optB88-vdW on rev-vdW-DF2 geometries gives an ordered monolayer of the phosphonic acid C8H19O3P (R-PO(OH)2 → RPO3H* + ½ H2, R = octyl) on bare Mo(110) (4.09 molecules per nm², 2 per cell) (remark: not checked against measurements) a reaction energy per molecule (from the uncoated surface and the gas, negative if favourable) of -3.69 eV. LC-ωPBE-D3(BJ)/SMD//B3LYP-D4 gives the reaction Ge(OH)₃-OH + HF + H₃O⁺ (Ge–O cleavage, aq) (reactants plus 3 explicit H2O, preformed etchant complex conc. 1 M, associative mechanism) (remark: this method missed its lab check) a Gibbs energy barrier at 25 °C (largest rise from the reactants or any minimum reached first) of 43.7 kJ/mol and a log10 of the Eyring rate per bond in s⁻¹ (25 °C, 1 mol/L of preassociated etchant) of 5.1. ωB97M-V//ωB97X-D3(BJ) gives the gas-phase dissociation InCpCl2⁺ (rearranged) → InCpCl⁺ (rearranged) + Cl (remark: not checked against measurements) a dissociation energy at 0 K of 2.03 eV. r2SCAN+rVV10 predicts that hexafluorobutadiene adsorbed on Ru(0001), with a quarter layer of O in hcp hollows (2×2) (intact molecule, surface coverage 0.99 nm^-2) (remark: at best metastable, as a reacted form is lower in r2SCAN+rVV10; a bond of the surface opens) has a shortest bond from adsorbate C to surface Ru of 2.10 Å, a shortest bond from adsorbate C to surface O of 1.35 Å, a largest change in C-C bond length on adsorption of 0.213 Å and a largest change in C-F bond length on adsorption of 0.066 Å. ωB97M-V/C-PCM//B3LYP-D4 with no outer waters predicts that the displacement of 2 H₂O from aqueous [Fe(H₂O)₆]³⁺ by one C₂H₂O₂S²⁻ ion to form [Fe(C₂H₂O₂S)(H₂O)₄]⁺ (ligand, in any protonation state: thioglycolate) (remark: the same calculation in ωB97M-V/SMD missed its lab check; a ligand is largely a radical, so the oxidation state is only formal) has a log10 of the binding constant at 25 °C of 50.2. r2SCAN+rVV10 with PBEsol's Born charges and ε∞ predicts that perovskite NdGaO3 (stress-free, space group Pnma, pseudocubic axes a ≤ b ≤ c, single domain at 0 K and fixed strain) (remark: not checked against measurements) has a permittivity between fields of ±1 MV/cm (along c) of 20.6, a polarization induced by 1 MV/cm (along c) of 1.73 μC/cm² and an energy density stored at 1 MV/cm (along c) of 0.87 J/cm³. PBEsol (partly with r2SCAN force constants) + T-matrix and Boltzmann transport gives the Mg_In defect in InN (defect charge -1, concentration 1e20 cm⁻³, carrier-phonon scattering not included) (remark: the same calculation in r2SCAN missed its lab check on dopants that give free carriers; the defect's scattering is probably a little low; the host's gap nearly or wholly closes in this functional) a lattice thermal conductivity at 300 K (perpendicular to c) of 63.6 W/(m K) and a lattice thermal conductivity at 300 K (along c) of 67.5 W/(m K). r2SCAN predicts that an In atom (bonded to 6 O at 2.13 to 2.36 Å) in In-Zn-O in the amorphous phase (In:Zn at. ratio 2:1) (defect-free quenched configuration #2) (remark: such values missed their lab check, which had only other elements; a learned potential made the glass) has a quadrupole coupling C_Q of ¹¹⁵In of -208 MHz and a field-gradient asymmetry η of 0.31. ωB97M-V//ωB97X-D3(BJ) gives the gas-phase dissociation ZrCl2(NH2)⁺ → ZrCl2⁺ + NH2 (remark: not checked against measurements) a dissociation energy at 0 K of 4.61 eV. rev-vdW-DF2//r2SCAN+rVV10 gives the reaction O-HfCl3* + OH → O-HfCl2(OH)* + Cl (ligand's substitution by a radical; following O-H* + HfCl4 → O-HfCl3* + HCl; the grafted Hf is bonded to two O and one OH of the surface) on hydroxylated m-HfO₂(1̄11) (2.3 terminal OH nm⁻², 2.3 bridging OH nm⁻²) (in-plane supercell area 1.31 nm²) (remark: not checked against measurements) a reaction energy (from the separated reactants to the separated products) of -0.95 eV. PBEsol gives site-exchange disorder in Al₈Mo₃ (space group C2/m) (chemical long-range order 0.75 on a scale from 0 for random to 1 for ordered) (remark: a cell changed shape, which a film might not allow) a density of 5.04 g/cm³ and a volume change from the perfect crystal with as many sites (uncertain by 0.5 points or more) of 1.9 %. optB88-vdW//r2SCAN+rVV10 predicts that the reaction N-H* + HfI4 → N-HfI3* + HI on amorphous Si₃N₄ with surface densities of 4.3 NH₂ and 4.3 NH per nm² (in-plane cell area 1.16 nm²) (remark: r2SCAN+rVV10 missed its lab check on barriers; includes a surface proton's move; its edge-sharing tetrahedra may be unusually reactive; one patch of a glass that a learned potential made; the slab has a lower form) has an activation barrier (from the adsorbed state) of 0.95 eV. PBEsol on r2SCAN geometries predicts that the coherent twin boundary on (111) in CdTe (space group F-43m) (a rotation twin, under 2% tensile biaxial strain in the plane) has a step in an electron's potential energy across the fault (going towards the cation face) of 0.014 eV. B2GP-PLYP-D3(BJ)//ωB97X-D3(BJ) predicts that the gas-phase dissociative electron attachment e⁻ + Al(NH2)3 → Al(NH2)2 + NH2⁻ (remark: not checked against measurements) has a thermochemical threshold energy at 0 K of 3.90 eV. r2SCAN predicts that silicon substituting for gallium near the interface of amorphous HfO₂ on amorphous InGa₃Zn₂O₈ (a-InGa₃Zn₂O₈ side of interface 1, d = 3.0 Å) (remark: one site in one model; shallow levels aren't counted) has a stable charge across the gap of amorphous InGa3Zn2O8 of 1 e. HSE06 predicts that an interface-adjacent H interstitial at the coherent Al₀.₂₅Ga₀.₇₅N/GaN(0001) heterointerface (2.5 Å into the Al0.25Ga0.75N from interface 1, the Ga face, (0001), of GaN against Al0.25Ga0.75N, bonded to 1 N at charge +1, bonded to 3 Ga at charge -1) (remark: one site in one model) has a net spin moment (charge state 0) of 1 μB, an intrinsic atomic orbital (IAO) charge of the H atom (charge state 0) of 0.04 e and a largest Hirshfeld spin of one atom, on H (charge state 0) of 0.35 μB. r2SCAN+rVV10 predicts that substitutional H_O defect at the (100) 180° domain wall of Pca2_1 HfO₂ (with the tetragonal pattern reversed and the polar layers in register, charge +1, defect at (0.25, 0.75, 0.25) of the non-polar parent's cell, 3-fold O site, one defect per 51 Å² of wall) has a shortest bond of H (at its best place at the wall) of 2.04 Å, a Bader charge of H (at its best place at the wall) of -0.63 e, a shortest bond of H (in its preferred domain) of 2.08 Å and a Bader charge of H (in its preferred domain) of -0.65 e. r2SCAN+rVV10 predicts that Ca-doped polar orthorhombic HfO₂ (Pca2₁) with Ca on 3.12% of cation sites and charge-compensating vacancies on 1.56% of O sites ((111)-oriented film at +1% epitaxial strain, biaxial, one Hf₃₁CaO₆₃ special quasirandom structure, uniform switching through the t-phase) (remark: not checked against measurements; the tetragonal structure is no minimum here, so the path may pass by others) has a switching barrier of 61.1 meV per formula unit, an energy of the reversed state relative to the start, with the dopants left in place of 14.1 meV per formula unit, a spontaneous polarization (half the charge switched along c) of 47.2 μC/cm² and a spontaneous polarization (normal to the film) of 27.2 μC/cm². HSE06 on r2SCAN+rVV10 geometries gives tetragonal (P42/nmc) ZrO2 with In on 6.25% of the cation sites and compensating vacancies on 1.56% of the O sites (stress-free, one quasi-random Zr30In2O63 cell) (remark: not checked against measurements) a theoretical band gap (counting any defect levels) of 5.23 eV. DD-r2SCAN gives the Te_Si defect in Si (total magnetization (μB): 1 for q = +1, 0 for q = 0) (remark: such values missed their lab check) an emission width at 0 K (electron capture at charge +1) of 0.05 eV and an emission width at 0 K (hole capture at charge 0) of 0.06 eV. ωB97M(2)//PBE0-D3(BJ) predicts that the gas-phase reaction BBr3 + H2O → BBr2(OH) + HBr has a reaction enthalpy at 298 K of -66.4 kJ/mol. PBEsol on rescaled r2SCAN geometries predicts that an isolated [111] wire in vacuum, 1.18 nm in diameter, of PtAl (space group P2₁3) (64 atoms per unit cell, composition Al₃₂Pt₃₂) has a density of states at the Fermi level of 0.442 states/(eV atom). r2SCAN+rVV10 gives the reaction Si-Si + HF → Si-F + H-Si of one molecule with one Si-Si bond in amorphous SiOₓ with x = 1.5 (modelled as Si44O66) (at one 2.33 Å bond picked for a low transition state, with the attacked Si bonded to 2 O and 2 Si, and the leaving Si to 2 O and 2 Si at angles of 101°, 111° and 122° to the bond, in the product) (remark: the glass is a bond-switching model) a distance from the attacked Si to the leaving Si of 3.38 Å, a distance from the attacked Si to the molecule's F of 1.62 Å, a distance from the molecule's F to the transferred H of 2.25 Å and a distance from the leaving Si to the transferred H of 1.48 Å. r2SCAN predicts that wz-Al₀.₆₇Sc₀.₃₃N with Hf and compensating vacancies on 6.25% and 2.08% of the cation lattice sites, respectively (fully relaxed, single Al₂₈Sc₁₆Hf₃N₄₈ SQS, single domain) (remark: not checked against measurements) has a piezoelectric constant e33 of 2.57 C/m², a piezoelectric constant e31 of -0.63 C/m², a piezoelectric constant e15 of -0.19 C/m² and a piezoelectric constant e31,f of a clamped film of -2.33 C/m². r2SCAN+rVV10//rev-vdW-DF2 predicts that NO on Ni(111) (slab cell with a surface area of 0.85 nm²) (remark: not checked against measurements) has a mean adsorption energy per adsorbate (negative if bound) (1.2 per nm²) of -2.56 eV, a mean adsorption energy per adsorbate (negative if bound) (4.7 per nm²) of -2.58 eV, a mean adsorption energy per adsorbate (negative if bound) (7.1 per nm²) of -2.58 eV, a mean adsorption energy per adsorbate (negative if bound) (9.4 per nm²) of -2.56 eV, a mean adsorption energy per adsorbate (negative if bound) (11.8 per nm²) of -2.38 eV and a mean adsorption energy per adsorbate (negative if bound) (13.0 per nm²) of -2.25 eV. optB88-vdW//rev-vdW-DF2 gives the (103) surface of VAl3 (space group I4/mmm) (outer planes as cut: V/Al/Al/Al at depths of 0.0/0.6/1.1/1.7 Å, axes: 3.8 × 3.8 × 8.3 Å) (remark: not checked against measurements) a work function of 3.92 eV. r2SCAN gives an O atom (bonded to 2 In and 1 Ga; 3.08 Å from the defect) at an O vacancy (charge +2; the missing O was bonded to 1 In, 1 Ga and 2 Zn; nearest metals In at 2.4 Å, Zn at 2.4 Å, Ga at 2.6 Å, Zn at 3.0 Å and Zn at 3.2 Å) in a-InGaZnO₄ obtained at a quenching rate of 270 K ps⁻¹ (remark: not checked against measurements; a learned potential made the glass; without the cell's charged background, about 0.2 eV higher per unit of positive charge; with the core hole its sign may differ) an initial-state O 1s binding-energy shift (relative to its element's mean in the defect-free film) of -0.19 eV and an initial-state O 1s binding-energy shift (relative to the same atom without the defect) of 0.06 eV. rev-vdW-DF2 predicts that surface decomposition of TaHBr₄* to TaBr₄* + H* on the Al termination of Al₃Ta(110) has a Ta-H distance in the transition state (breaking bond) of 2.44 Å, a magnitude of the transition state's imaginary frequency (rigid slab) of 585 cm-1, a net Bader charge on the adsorbate in the transition state of -2.26 e and a zero-point correction to the forward barrier of -0.05 eV. CCSD(T)//ωB97X-D3(BJ) predicts that the reaction ZrCl(OH)₃(g) + e⁻ → Zr(OH)₃⁺(g) + Cl(g) + 2e⁻ (remark: not checked against measurements) has a thermochemical threshold energy at 0 K of 11.52 eV. LAK on r2SCAN geometries gives an In atom (bonded to 5 O; 3.19 Å from the defect) at an O vacancy holding two H (charge +2; as one H on metal and a hydroxyl; the missing O was bonded to 1 Ga and 2 Zn; nearest metals Ga at 1.8 Å, Zn at 1.9 Å, Zn at 2.9 Å, Ga at 3.3 Å and Zn at 3.4 Å) in amorphous In-Ga-Zn-O (In:Ga:Zn = 1:1:4) (remark: such values missed their lab check, which had only other elements; a learned potential made the glass) a quadrupole coupling C_Q of ¹¹⁵In of -242 MHz. scalar-relativistic MP2 gives a free pair of neutral magnesium atoms (spin-polarized (unrestricted), lowest state found) (remark: unlike r2SCAN's) a net number of unpaired spins (2 Å apart) of 0.00. transition-state theory on r2SCAN+rVV10 (no better than guessing on published processes) gives the initial uptake of isopropoxodimethylaluminium with no inhibitor on model Cu native oxide (Cu₂O(100), [μ-OH] = 5.6 nm⁻²) vs. a-SiO₂ ([OH] = 4.1 nm⁻²) (p_precursor = 10 Pa) (remark: this method missed its lab check on sticking probabilities; first steps on ideal surfaces, not a film's selectivity; one patch of a glass that a learned potential made; the reference surface relaxed to a lower form; the slab has a lower form; this approach missed its lab check on selectivity; uptake on SiO2 may be too high) a log10 of the uptake rate on oxidised Cu over that on SiO2 (150 °C) of 0.0, a log10 of the uptake rate on oxidised Cu over that on SiO2 (250 °C) of 0.0 and a log10 of the uptake rate on oxidised Cu over that on SiO2 (350 °C) of 0.0.